Computed values

Task: estimate the rVV10 result for a sheet of Pb4O2SBr2 (C2/m) (2 layers).
Answer: cleavage energy 0.56 J/m2

Task: estimate the r2SCAN+D3(BJ) result for a sheet of CuC2NH2Br (P-1) (1 layer).
Answer: cleavage energy 0.29 J/m2

Task: estimate the HSE06+D3 result for a 2D form of α-zirconium diiodide (P2₁/m, no. 11) (4 layers).
Answer: cleavage energy 0.20 J/m2

Q: What does r2SCAN+D3(BJ) give for a 2D form of monoclinic Ga₆Te₂Se₃S (Cm, no. 8) (2 layers)?
A: The cleavage energy is 0.29 J/m2.

Q: What does rVV10 give for a 2D form of monoclinic HfVSe₃Te (Cm, no. 8) (1 layer)?
A: The cleavage energy is 0.40 J/m2.

Q: What does r2SCAN+D3(BJ) give for a sheet of VSn2Se6 (C2/m) (1 layer)?
A: The cleavage energy is 0.33 J/m2.

Q: What does PET-OMAD-S+D3(BJ) (machine-learned potential) give for a sheet of Re2STe3 (P-1) (2 layers)?
A: The cleavage energy is 0.91 J/m2.

Q: What does rVV10 give for a 2D form of trigonal AsP (P3m1, no. 156) (2 layers)?
A: The cleavage energy is 0.41 J/m2.

Task: estimate the MACE-MPA-0+D3(BJ) (machine-learned potential) result for a sheet of SnGeSe4 (C2/c) (2 layers).
Answer: cleavage energy 0.40 J/m2

Q: What does rVV10 give for a 2D form of monoclinic Mo₂SSeTe₂ (Cm, no. 8) (1 layer)?
A: The cleavage energy is 0.47 J/m2.

Q: What does vdW-DF3-opt2 give for a 2D form of monoclinic HfSSe (Cm, no. 8) (1 layer)?
A: The cleavage energy is 0.32 J/m2.

Task: estimate the r2SCAN+D3(BJ) result for a 2D form of monoclinic NbNi₂Te₂Se (P2₁/m, no. 11) (1 layer).
Answer: cleavage energy 0.46 J/m2